First-principles data

Formula & System & Theory & Remark & Result \\
\hline
SiO$_{2}$ on the (0001) and (000-1) surfaces of 4H-SiC & O vacancy with added F (charge 0; spin moment 1 μB; 1.0 Å into the amorphous SiO2 from the interface at the Si face (0001) of 4H-SiC; nearest its centre are F at 0.1 Å, Si at 1.7 Å and Si at 2.2 Å) in a stack & PBEsol on HSE06 geometries & atoms' shifts narrowly missed their lab check; one small model of the interface & defect-induced O 1s core-level binding-energy shift without final-state effects, for an individual atom 3.1 Å from the defect centre 0.08 eV; defect-induced C 1s core-level binding-energy shift without final-state effects, for an individual atom 3.1 Å from the defect centre 0.14 eV; defect-induced O 1s core-level binding-energy shift without final-state effects, for an individual atom 3.2 Å from the defect centre 0.08 eV; defect-induced O 1s core-level binding energy shift (initial-state approximation, mean of 2 atoms at 3.3 Å from the defect centre) 0.08 eV; defect-induced Si 2p core-level binding-energy shift without final-state effects, for an individual atom 3.4 Å from the defect centre 0.05 eV; defect-induced Si 2p core-level binding energy shift (initial-state approximation, mean of 2 atoms at 3.5 Å from the defect centre) 0.03 eV \\
a-SiO$_{2}$/a-InGaZnO$_{4}$ stack & interstitial H (charge +1; 4.1 Å into the amorphous SiO2 from the interface; nearest its centre are H at 0.0 Å, O at 1.0 Å and O at 1.5 Å) in a stack & PBEsol on HSE06 geometries & atoms' shifts narrowly missed their lab check; one small model of the interface & defect-induced O 1s core-level binding-energy shift without final-state effects, for an individual atom 3.4 Å from the defect centre 0.93 eV; defect-induced chemical shift of the oxygen 1s binding energy (initial state, one atom, lower-valued of 2 environments at 3.5 Å from the defect centre) 0.72 eV; initial-state O 1s BE shift due to the defect for the atom with the higher of 2 distinct values 3.5 Å from its center 0.78 eV; defect-induced O 1s core-level binding-energy shift without final-state effects, for an individual atom 3.6 Å from the defect centre 0.79 eV \\
SiO$_{2}$-on-silicon system with (110) substrate orientation & Si dangling bond (backed by two O and one Si) with P in place of the Si (charge 0; 1.5 Å into the amorphous SiO2 from the interface; nearest its centre are P at 0.0 Å, O at 1.6 Å and O at 1.6 Å) in a stack & PBEsol on HSE06 geometries & atoms' shifts narrowly missed their lab check; one small model of the interface & defect-induced O 1s core-level binding energy shift (initial-state approximation, mean of 2 atoms at 1.6 Å from the defect centre) 0.49 eV; defect-induced Si 2p core-level binding-energy shift without final-state effects, for an individual atom 2.3 Å from the defect centre 0.12 eV; defect-induced Si 2p core-level binding energy shift (initial-state approximation, mean of 2 atoms at 3.1 Å from the defect centre) 0.18 eV; defect-induced O 1s core-level binding energy shift (initial-state approximation, mean of 2 atoms at 3.5 Å from the defect centre) -0.01 eV; defect-induced Si 2p core-level binding-energy shift without final-state effects, for an individual atom 3.5 Å from the defect centre 0.00 eV; defect-induced Si 2p core-level binding-energy shift without final-state effects, for an individual atom 3.6 Å from the defect centre 0.00 eV \\
La-doped HfO2/SiO2 on Si(001) & O vacancy with added F (charge +1; at the SiO2/HfO2 interface nearest the channel's upper face; nearest its centre are F at 0.0 Å, Si at 1.7 Å and O at 2.5 Å) in a stack & PBEsol on HSE06 geometries & atoms' shifts narrowly missed their lab check; one small model of the interface & defect-induced O 1s core-level binding energy shift (initial-state approximation, mean of 2 atoms at 3.0 Å from the defect centre) 0.16 eV; defect-induced chemical shift of the oxygen 1s binding energy (initial state, one atom, lower-valued of 2 environments at 3.5 Å from the defect centre) 0.19 eV; initial-state O 1s BE shift due to the defect for the atom with the higher of 2 distinct values 3.5 Å from its center 0.27 eV; defect-induced Si 2p core-level binding-energy shift without final-state effects, for an individual atom 3.5 Å from the defect centre 0.24 eV; defect-induced Si 2p core-level binding-energy shift without final-state effects, for an individual atom 3.7 Å from the defect centre 0.21 eV; defect-induced O 1s BE shift without final-state effects (mean of 2 atoms 3.7 Å from the defect center, lower signed value of the 2 site types there) 0.23 eV \\
a-Al$_{2}$O$_{3}$/a-InGaZn$_{4}$O$_{7}$ stack & In on Al's site (charge 0; 2.1 Å into the amorphous Al2O3 from the interface; nearest its centre are In at 0.0 Å, O at 2.0 Å and O at 2.0 Å) in a stack & PBEsol on HSE06 geometries & atoms' shifts narrowly missed their lab check; one small model of the interface & change in O 1s binding energy on introducing the defect (initial-state model, single-atom value, 3rd highest among 3 kinds of site 2.0 Å from the defect centre) -0.06 eV; defect-induced chemical shift of the oxygen 1s binding energy (initial state, one atom, 2nd highest value among 3 environments at 2.0 Å from the defect centre) 0.04 eV; initial-state ΔBE(O 1s) due to the defect (single atom, highest ΔBE of 3 site types 2.0 Å from defect center) 0.21 eV; defect-induced O 1s core-level binding-energy shift without final-state effects, for an individual atom 2.1 Å from the defect centre 0.03 eV; defect-induced O 1s core-level binding-energy shift without final-state effects, for an individual atom 2.3 Å from the defect centre 0.50 eV; defect-induced Al 2p core-level binding-energy shift without final-state effects, for an individual atom 2.9 Å from the defect centre 0.10 eV \\
(001)-oriented monoclinic HfO$_{2}$ on amorphous SiO$_{2}$ & O vacancy with added 2 F (charge -2; 0.2 Å into the amorphous SiO2 from the interface; nearest its centre are F at 1.1 Å, F at 1.7 Å and O at 2.1 Å) in a stack & PBEsol on HSE06 geometries & atoms' shifts narrowly missed their lab check; one small model of the interface; atoms move off their sites & defect-induced chemical shift of the oxygen 1s binding energy (initial state, one atom, lower-valued of 2 environments at 3.1 Å from the defect centre) -2.36 eV; initial-state O 1s BE shift due to the defect for the atom with the higher of 2 distinct values 3.1 Å from its center -0.62 eV; defect-induced chemical shift of the oxygen 1s binding energy (initial state, one atom, lower-valued of 2 environments at 3.4 Å from the defect centre) -0.71 eV; initial-state O 1s BE shift due to the defect for the atom with the higher of 2 distinct values 3.4 Å from its center -0.58 eV; defect-induced chemical shift of the oxygen 1s binding energy (initial state, one atom, lower-valued of 2 environments at 3.5 Å from the defect centre) -1.37 eV; initial-state O 1s BE shift due to the defect for the atom with the higher of 2 distinct values 3.5 Å from its center -0.65 eV \\
a-Al$_{2}$O$_{3}$/a-In$_{3}$GaZn$_{2}$O$_{8}$ stack & O vacancy (charge +2; 0.6 Å into the amorphous In3GaZn2O8 from the interface; nearest its centre are O at 2.0 Å, Al at 2.0 Å and In at 2.3 Å) in a stack & PBEsol on HSE06 geometries & atoms' shifts narrowly missed their lab check; one small model of the interface; includes a wider rearrangement of the stack; atoms move off their sites & defect-induced O 1s core-level binding-energy shift without final-state effects, for an individual atom 2.0 Å from the defect centre 2.28 eV; defect-induced Al 2p core-level binding-energy shift without final-state effects, for an individual atom 2.0 Å from the defect centre 1.23 eV; defect-induced In 3d core-level binding-energy shift without final-state effects, for an individual atom 2.3 Å from the defect centre 0.80 eV; defect-induced O 1s core-level binding energy shift (initial-state approximation, mean of 2 atoms at 2.7 Å from the defect centre) 0.54 eV; defect-induced O 1s core-level binding-energy shift without final-state effects, for an individual atom 2.8 Å from the defect centre 0.23 eV; defect-induced O 1s core-level binding-energy shift without final-state effects, for an individual atom 2.9 Å from the defect centre 0.42 eV \\